DFT results

According to DFT-r2SCAN, rhombohedral Hf₈C₅ (R3̄m, No. 166) (remark: doubtful: the average over energy may be far from the value at the Fermi level itself, and can even change the other way) has an average DOS within approximately ±0.4 eV of the Fermi level of 0.366 states/eV per atom.
According to AM05, hexagonal RbZrBr₃ (P6₃/mmc, No. 194) (+4.5% shear strain between [1-100] and [11-20]) has an average DOS within approximately ±0.2 eV of the Fermi level of 0.471 states/eV per atom.
According to MACE-MPA-0 (machine-learned potential), monoclinic ScInO₃ (Cm, No. 8) has a volume per atom of 13.0 A^3/atom.
According to PET-OMat-S (machine-learned potential), tetragonal Ti₃Ag₅ (P4/mmm, No. 123) has an elastic tensor component C11 of 107.4 GPa, an elastic tensor component C12 of 121.5 GPa, an elastic tensor component C13 of 91.97 GPa, an elastic tensor component C33 of 152.7 GPa and an elastic tensor component C44 of 60.09 GPa.
At the PET-OMAD-S (machine-learned potential) level, cubic SrB₆ (Pm3̄m, No. 221) (-1.6% uniaxial strain along [110]) shows an E(ε) − E(0) of 2.104 meV/atom and a tension-positive uniaxial stress of -3.974 GPa.
According to PBE+U, rhombohedral EuIr₃Ge₇ (R3̄c, No. 167) has a maximum local spin moment of 6.670 μB.
According to DFT-PBE, D019 Fe₃Sn (P6₃/mmc, No. 194) (+1% biaxial strain in the (0001) plane, other dimensions held) has a ⟨dNN⟩ of 2.548 angstrom, a shortest Sn–neighbor distance in the first coordination shell of 2.764 angstrom and a longest Sn–neighbour distance in the first coordination sphere of 2.781 angstrom.
Measurements on Mo (Im-3m) find a density of 10.22 g/cm³ (bcc, 293 K) and a = 3.15 Å. According to DFT-PBEsol, Mo (Im-3m) (started as Fmmm) has a D_calc of 10.39 g/cc, a ⟨dNN⟩ of 2.710 angstrom, an a of 3.130 angstrom and a minimum pair distance r_min around Mo sites of 2.710 angstrom.
According to DFT-PBEsol, monoclinic CdMnSeTe (Cm, No. 8) has a formation energy of -0.27 eV atom⁻¹.
At the DFT-PBE level, trigonal ScGaAlN₃ (P3m1, No. 156) (+1.8% shear strain between [1-100] and [11-20]) shows a hole effective mass (harmonic mean over directions) of 0.625 m0, an E(ε) − E(0) of 1.592 meV/atom and a shear stress σs of 2.857 GPa.
According to DFT-PBEsol, orthorhombic Sr₃Fe₂O₅ (Immm, No. 71) (-0.5% biaxial strain in the (001) plane) (remark: doubtful) has an E(ε) − E(0) of 0.528 meV/atom.
At the DFT-r2SCAN level, monoclinic WSiC₂ (Cm, No. 8) (-1.6% biaxial strain in the (001) plane) shows a calculated band-gap energy of 0.00 eV.